Calculated properties

With SevenNet-l3i5 (machine-learned potential), we obtain for monoclinic SiGeN2O (space group P2_1) an enthalpy of formation of -1.11 eV per atom.
With HSE06@PBE, we obtain for orthorhombic Al2GaP3 (space group Imm2) a calculated smallest direct gap of 2.630 eV.
With MACE-MPA-0 (machine-learned potential), we obtain for a Zr_Ta center in alpha-tantalum metal (1-in-32 replacement) a substitutional energy of 0.54 eV.
With DFT-PBE, we obtain for a neutral Si_Pd center in trigonal Pd3Pt3GeSi2 (space group P31m) (supercell size: 27 atoms, reference: pure elements) a ΔE_f of 1.55 eV.
With DFT-PBE, we obtain for a (10-10) slab of wurtzite indium(III) nitride (space group P6_3mc) (12.4-Å-thick slab) an EA of 4.90 eV. In the lab, InN (P63mc) shows an electron affinity of 5.8 eV.
Calculations on a neutral V_Hf center in tetragonal ordered Hf0.5Zr0.5N (space group P4/mmm) (-0.8% biaxial strain in the (001) plane, 32-atom supercell) with DFT-PBEsol yield an average outward displacement of the defect's nearest neighbors of 0.067 angstrom and a largest host-atom relaxation distance of 0.087 angstrom.
Calculations on a (100) slab of orthorhombic Ti4CN (space group Cmmm) (7.1-Å-thick slab) with DFT-PBE yield a γ_surf of 2.58 J/m^2.
With PBE+D4, we obtain for a (111) slab of antifluorite rubidium sulphide (4.5-Å-thick slab) an EA of 1.16 eV.